Simulation summary

Compound	System	Theory	Remark	Result
(101) surface of α-cristobalite (SiO₂) with 4.9 F nm⁻²	recoil ejection of SiF from the surface, kick 25° from the outward normal at a random open azimuth to the group SiF as a whole, which has 3 Si-O bonds to the surface and whose Si lies 1.45 Å below the highest atom, 1.63 nm² cell at 0 K	RPBE on r2SCAN geometries	not checked against measurements	neutral SiF removal energy at frozen geometry 14.74 eV
rearranged form of bare monoclinic HfO2(001), then modified (O replaced by S: 0.9 per nm²)	recoil ejection of S from the surface, kick along the outward normal to the S atom, which has 3 S-Hf bonds to the surface and is outermost, 1.06 nm² cell at 0 K	PBEsol on r2SCAN geometries	not checked against measurements	unrelaxed removal energy of neutral S (all atoms fixed) 7.88 eV
initially bare cubic TaN(100), then modified (N replaced by 3 Cl: 5.2 per nm²)	recoil ejection of Cl from the surface, topmost Cl, bonded to 4 Ta atoms of the slab, initial velocity along the outward normal, 0.77 nm² supercell, T = 0 K	RPBE on r2SCAN geometries	not checked against measurements	unrelaxed removal energy of neutral Cl (all atoms fixed) 4.25 eV
rearranged form of amorphous Si3N4 with NH2 and NH, then modified (added HCl: 6.9 per nm²)	recoil ejection of SiCl2 from the surface, kick along the outward normal to the group SiCl2 as a whole, which has 2 Si-N bonds to the surface and whose Si lies 4.09 Å below the highest atom, 1.16 nm² cell at 0 K	PBEsol on r2SCAN geometries	not checked against measurements; a learned potential made the glass	neutral SiCl₂ removal energy at frozen geometry 8.46 eV
pristine Ge(100) in the p(2×2) buckled-dimer reconstruction after an uptake of 0.8 HCl nm⁻²	recoil ejection of H from the surface, momentum imparted along the outward normal to H lying 0.52 Å below the uppermost atom and held to the surface by 1 H-Ge bond, 1.28 nm² surface cell at 0 K	HSE06 on r2SCAN geometries	the same calculation in r2SCAN missed its lab check on differences between elements' cohesive energies	unrelaxed removal energy of neutral H (all atoms fixed) 3.12 eV
fluorinated wurtzite ZnO(0001), with 5.6 bridging F per nm²	recoil ejection of O from the surface, O recoil perpendicular to and away from the surface, site 1.69 Å below the outermost atom, 4 O–Zn surface bonds, cell area 1.08 nm², 0 K	RPBE on r2SCAN geometries	not checked against measurements	unrelaxed removal energy of neutral O (all atoms fixed) 6.04 eV
rearranged form of hydroxylated hexagonal La2O3(0001), with OH	recoil ejection of OH from the surface, center-of-mass impulse on OH along the outward normal, with its O atom 0.76 Å below the highest atom and 2 O-La bonds to the substrate, cell area 1.20 nm², T = 0 K	DFT (r2SCAN)	not checked against measurements	neutral OH removal energy at frozen geometry 5.57 eV
(100) surface of aluminum, initially bare, with 3.1 fluorine atoms added per square nanometer	recoil ejection of AlF from the surface, center-of-mass impulse on AlF along the outward normal, with its Al atom 1.62 Å below the highest atom and 3 Al-F bonds to the substrate, cell area 1.27 nm², T = 0 K	r2SCAN+rVV10 on r2SCAN geometries	the same calculation in r2SCAN missed its lab check on differences between elements' cohesive energies	neutral AlF removal energy at frozen geometry 6.13 eV
(111) surface of copper, initially bare, with 13.7 hydrogen atoms added per square nanometer	recoil ejection of H from the surface, topmost H, bonded to 3 Cu atoms of the slab, initial velocity along the outward normal, 0.66 nm² supercell, T = 0 K	DFT (r2SCAN)	this method missed its lab check on differences between elements' cohesive energies	unrelaxed removal energy of neutral H (all atoms fixed) 2.68 eV
bare buckled-dimer Si(100)-p(2×2) + Br (13.5 nm⁻²)	recoil ejection of Si2Br5 from the surface, recoil group: whole Si₂Br₅, direction: outward normal, surface attachment: 1 Si-Si bond, depth of group's Si below highest atom: 3.48 Å, cell: 1.18 nm², temperature: 0 K	RPBE on r2SCAN geometries	the same calculation in r2SCAN missed its lab check on differences between elements' cohesive energies	neutral Si₂Br₅ removal energy at frozen geometry 1.01 eV
(110) surface of tungsten, initially bare, with 3.5 oxygen atoms added per square nanometer	recoil ejection of W from the surface, out-of-plane outward kick to W, surface bonds 10 W-W and 1 W-O, 1.15 Å below the highest atom, 0.85 nm² cell, T 0 K	PBEsol on r2SCAN geometries	the same calculation in r2SCAN missed its lab check on differences between elements' cohesive energies; the free atom's calculated spin isn't the real one's	unrelaxed removal energy of neutral W (all atoms fixed) 11.86 eV
rearranged form of fluorinated β-Ga2O3(010), with terminal F and bridging F	recoil ejection of F from the surface, F recoil perpendicular to and away from the surface, site 0.31 Å below the outermost atom, 2 F–Ga surface bonds, cell area 1.37 nm², 0 K	PBEsol on r2SCAN geometries	not checked against measurements	unrelaxed removal energy of neutral F (all atoms fixed) 6.41 eV
hydroxylated anatase TiO2(001), with 4.7 terminal OH per nm²	recoil ejection of Ti(OH) from the surface, center-of-mass impulse on Ti(OH) along the outward normal, with its Ti atom 2.25 Å below the highest atom and 4 Ti-O bonds to the substrate, cell area 1.28 nm², T = 0 K	RPBE on r2SCAN geometries	not checked against measurements	neutral Ti(OH) removal energy at frozen geometry 15.60 eV
Si₀.₅Ge₀.₅(100)-(2 × 1) with singly H-capped dimer atoms and 3.3 × 10¹⁴ cm⁻² of added O	recoil ejection of SiO from the surface, outward-normal kick to the whole SiO group incl. shared ligands, 3 Si-Ge and 1 O-Si bonds to the surface, Si 3.54 Å below the highest atom, 1.22 nm² cell, 0 K	r2SCAN+rVV10 on r2SCAN geometries	not checked against measurements	neutral SiO removal energy at frozen geometry 7.99 eV
clean ZrN(100)	recoil ejection of Zr from the surface, Zr recoil perpendicular to and away from the surface, site 0.14 Å below the outermost atom, 5 Zr–N surface bonds, cell area 0.84 nm², 0 K	RPBE on r2SCAN geometries	not checked against measurements; the free atom's calculated spin isn't the real one's	unrelaxed removal energy of neutral Zr (all atoms fixed) 9.18 eV
(110) surface of molybdenum, initially bare, with 21.5 hydrogen atoms added per square nanometer	recoil ejection of Mo from the surface, out-of-plane outward kick to Mo, surface bonds 10 Mo-Mo and 4 Mo-H, 1.17 Å below the highest atom, 0.84 nm² cell, T 0 K	PBEsol on r2SCAN geometries	the same calculation in r2SCAN missed its lab check on differences between elements' cohesive energies	unrelaxed removal energy of neutral Mo (all atoms fixed) 10.84 eV